TaNbMo2As4 (space group P-1), 2 + 2 superlattice | PET-MAD-S 1.6 (machine-learned potential) | Voigt–Reuss–Hill shear modulus 71.29 GPa | Young's modulus E in the Hill approximation 182.7 GPa
AlGaP2 (space group No. 115), 1 + 1 superlattice | WC | Voigt–Reuss–Hill shear modulus 48.37 GPa | Young's modulus E in the Hill approximation 121.5 GPa | Poisson's ratio ν_H in the Hill approximation 0.256 | hardness (Vickers, empirical estimate) 7.304 GPa | longitudinal sound speed in the polycrystalline material 6.798 km/s | polycrystalline shear wave velocity 3.893 km/s
Al3PAsSb (space group No. 8) | GW (G0W0@PBEsol) | theoretical bandgap 1.47 eV
Rb2Li2SeS (space group No. 11), 4 + 4 superlattice | DFT-PBEsol | heat of formation -1.21 eV per atom
Sr2SeSO6 (space group P-1), 2 + 2 superlattice | DFT-PBEsol | heat of formation -2.12 eV per atom
HfGeSi4C6 (space group No. 156), 2 + 2 superlattice | DFT-PBEsol | heat of formation -0.05 eV per atom
TiMo2RuC2 (space group Imm2) | rev-vdW-DF2 (remark: doubtful: it includes the strain energy of another functional's geometry) | heat of formation -0.21 eV per atom
CsKNa2Au4 (space group Pmmm), 1 + 1 superlattice | DFT-PBE | volume 28.9 A^3/atom
InTe, nanosheet, two layers, turned 180°, Te over In | DFT-HSE06 | theoretical direct gap E_g,dir 1.701 eV
GaSe, nanosheet, two layers, turned 180°, Se over Ga | PBEsol+D3(BJ) | valence band maximum below the vacuum level 5.35 eV
MnBi2Te4, sheet | HSE03 | valence band maximum below the vacuum level 5.15 eV
MoTe2, nanosheet, two layers, turned 180°, Te over Te | optB86b-vdW | theoretical bandgap 1.11 eV
rock-salt BaTe (space group No. 225) | DFT-PBEsol | average electron effective mass 0.34 m_0
MnFeCo2Pd2Ni2 (space group No. 47), 1 + 1 superlattice | DFT-PBEsol | volume 11.9 A^3/atom
Co3Ni (space group Imm2) | EAM (force field) | volume 11.1 A^3/atom
Zn2TeSe (space group No. 156) | Stillinger-Weber (force field) | Voigt–Reuss–Hill shear modulus 32.72 GPa | Young's modulus E in the Hill approximation 86.15 GPa | stiffness matrix element C11 132.4 GPa | stiffness matrix element C12 63.30 GPa | stiffness matrix element C13 49.15 GPa | stiffness matrix element C33 118.8 GPa
Ta2Ti2Si3Ge (space group Pmm2), 2 + 2 superlattice | DFT-PBE (remark: doubtful: it includes the strain energy of another functional's geometry) | heat of formation -0.35 eV per atom
ScInGa2O6 (space group No. 164), 1 + 1 superlattice | DFT-PBE | average electron effective mass 0.28 m_0
La2CF (space group No. 166) | DFT-PBEsol | volume 19.0 A^3/atom
Hf2SnSiO8 (space group No. 2), 1 + 1 superlattice | DFT-PBE | crystallographic density D_x 7.611 g/cm³ | mean nearest-neighbor separation 1.927 Å | lattice constant a 4.749 Å | length of lattice vector b 5.582 Å | c-axis lattice parameter 5.607 Å | mean separation ⟨d⟩ between tin and its 6 closest neighbors 2.082 Å
SrCoO2 (space group P4/mmm) | WC | magnetization M 0.52 μB per atom
Cd4S2TeSe (space group No. 6), 1 + 1 superlattice | Stillinger-Weber (force field) | volume 27.6 A^3/atom
VPO3, sheet | r²SCAN+rVV10 (remark: doubtful: a missing or small moment may come from starting with too little spin, or none) | E_vac − E_CBM 4.97 eV
NiClBr, nanosheet | DFT (LDA) (remark: doubtful) | E_vac − E_CBM 5.26 eV